Computed values

Formula & System & Theory & Remark & Result \\
\hline
α-cristobalite SiO$_2$(101) slab bearing 4.9 single silanols (≡Si-OH) per square nanometer of surface & band of the O-H stretch of OH bonded to Si (2 modes per cell) at the reacting site before the step O-H* + RuCp2 → O-Ru(C5H5)* + CpH, computational cell 1.6 nm² in area & r2SCAN+rVV10 & - & mean length of the stretching bonds 0.964 Å; Cartesian force constant between the bond's two atoms (along the bond) 48.9 eV/Å² \\
bare silicon (001) surface with a 2×1 reconstruction & band of the symmetric B-H stretch of BH2 bonded to Si (one mode per cell) at the reacting site after the step BH3(g) → BH2* + H* (at the two atoms of one dimer (bare Si and bare Si)), computational cell 2.4 nm² in area & rev-vdW-DF2 & the product may have lower forms & mean length of the stretching bonds 1.201 Å \\
(0001)-oriented β-Si$_3$N$_4$ with 6.0 NH$_2$ and 6.0 NH surface species per nm² & band of the C-H stretch of CH bonded to two C and Hf (5 modes per cell) at the reacting site after the step N-H* + HfCp(NMe2)3 → N-Hf(C5H5)(NMe2)2* + HNMe2, computational cell 1.5 nm² in area & PBEsol & the product may have lower forms & mean length of the stretching bonds 1.092 Å \\